1T-TaS2 [P-3m1], +1.2% biaxial strain in the (0001) plane by r2SCAN => mean density of states in a window of roughly ±0.2 eV centred on EF 0.586 states/eV per atom, mean Fermi velocity ⟨vF⟩ 4.705 10⁵ m/s
PdTa₂S₄Se₂ [C2/m, monoclinic] by r2SCAN => mean density of states in a window of roughly ±0.2 eV centred on EF 0.158 states/eV per atom
V₂S₃ [R3̄c, rhombohedral], at p = 4 GPa by GAM => mean density of states in a window of roughly ±0.2 eV centred on EF 0.802 states/eV per atom
NiPS [P3m1] by r2SCAN+rVV10 => mean density of states in a window of roughly ±0.2 eV centred on EF 0.357 states/eV per atom, mean Fermi velocity ⟨vF⟩ 6.678 10⁵ m/s
Pt6CdAg3 [Pm] by PBEsol => mean density of states in a window of roughly ±0.2 eV centred on EF 0.632 states/eV per atom
HfZr₂AlC₄ [Pmmm, orthorhombic] by r2SCAN => mean density of states in a window of roughly ±0.2 eV centred on EF 0.385 states/eV per atom
Hf₃Co [P4/mmm, tetragonal] by PBEsol+SOC => mean density of states in a window of roughly ±0.2 eV centred on EF 1.079 states/eV per atom
Fe₂CoPt₃ [P2/m, monoclinic] by r2SCAN => mean density of states in a window of roughly ±0.2 eV centred on EF 0.605 states/eV per atom, spin polarization P close to the Fermi level -57.30 %, largest local spin magnetic moment μ_spin 3.336 μB
Sc₃ZnGa₂ [P4/mmm, tetragonal] by PBEsol => mean density of states in a window of roughly ±0.2 eV centred on EF 0.570 states/eV per atom, G_Hill 46.35 GPa, polycrystalline Young's modulus (Hill) 117.7 GPa, elastic tensor component C11 114.3 GPa, elastic tensor component C12 67.68 GPa, elastic tensor component C13 73.36 GPa
Cd₃Cu [P4/mmm, tetragonal] by r2SCAN (remark: doubtful) => mean density of states in a window of roughly ±0.2 eV centred on EF 0.338 states/eV per atom, mean Fermi velocity ⟨vF⟩ 10.57 10⁵ m/s
FeB2 [P6/mmm] by optB88-vdW => mean density of states in a window of roughly ±0.2 eV centred on EF 0.959 states/eV per atom, mean Fermi velocity ⟨vF⟩ 2.353 10⁵ m/s, spin polarization P close to the Fermi level -61.70 %, largest local spin magnetic moment μ_spin 0.779 μB
Cu₃Ag₃Al₂ [P6̄2m, hexagonal], using the Au₃Ag₃Al₂ cell parameters by LAK => mean density of states in a window of roughly ±0.2 eV centred on EF 0.246 states/eV per atom